r2SCAN+rVV10 predicts that the orthorhombic CsCuHfTe3 (0 0 1) surface in Cmcm has a surface energy per unit area of 0.40 J/m2.
DFT (PBEsol) gives the hexagonal BaNb3O6 (0001) surface in P-62m a surface energy per unit area of 0.90 J/m2.
r2SCAN meta-GGA gives the trigonal Th2Pa2O9 (01-11) surface in P-3m1 a surface energy per unit area of 0.89 J/m2.
DFT (PBEsol) gives the tetragonal Sc3C4 (0 0 1) surface in I4/m a surface energy per unit area of 1.83 J/m2.
r2SCAN+rVV10 gives the orthorhombic LiSr2Ge3 (1 1 3) surface in Fddd a surface energy per unit area of 0.80 J/m2.
r2SCAN+rVV10 predicts that the trigonal Mg5Zn2Se7 (11-20) surface in P3m1 has a surface energy per unit area of 0.74 J/m2.
r2SCAN meta-GGA predicts that the (110) surface of Na2AlNbO5 in Ima2 (remark: may be polar) has a surface energy per unit area of 1.91 J/m2.
r2SCAN+rVV10 predicts that the tetragonal Zn2AsCl (2 1 1) surface in I-42d has a surface energy per unit area of 0.52 J/m2.
r2SCAN meta-GGA predicts that the tetragonal Y2O2Te (1 0 5) surface in I4/mmm has a surface energy per unit area of 0.83 J/m2.
r2SCAN+rVV10 predicts that the triclinic LiAlGe6 (1 -1 0) surface in P-1 has a surface energy per unit area of 1.13 J/m2.
r2SCAN meta-GGA predicts that the tetragonal CuBe2AlTe4 (1 0 0) surface in I-4 has a surface energy per unit area of 0.92 J/m2.
r2SCAN+rVV10 predicts that the (100) surface of In3GeO6 in Ia-3 (remark: perhaps lowered by a distortion) has a surface energy per unit area of 0.57 J/m2.